Calculated properties

[GGA-PBEsol] hexagonal Zr5CSb3 (space group P63/mcm, No. 193): DOS near EF (about ±0.4 eV) = 0.535 states/eV per atom
[HISS] triclinic Ir4Pt4Cu3Ni3 (space group P1, No. 1): DOS near EF (about ±0.4 eV) = 0.623 states/eV per atom
[HSEsol] orthorhombic Ga4N3As (space group Pmn21, No. 31), neutral vacant N site (site 2 of 3), supercell of 32 atoms: DOS near EF (about ±0.4 eV) = 0.108 states/eV per atom
[r2SCAN-L] monoclinic RuIr3 (space group C2/m, No. 12): DOS near EF (about ±0.4 eV) = 0.938 states/eV per atom